According to HSE06 hybrid DFT, antisite N on the Ga sublattice in GaN (charge -2, spin 1, about C1 symmetry, nucleus: Ga with 4 N at 1.84 to 2.01 Å, 2.79 Å from the atom with the most spin) (remark: the state is in doubt; the ground state is unsure) has a ⁶⁹Ga quadrupolar coupling constant CQ of -34.5 MHz, a η of 0.14, a Voronoi spin population of the atom of 0.002 electrons, a PAW-sphere s spin population of the atom of -0.001 electrons, an atomic p spin population ρp (PAW sphere) of -0.002 electrons and a d-orbital spin population in the atom's PAW sphere of 0.002 electrons.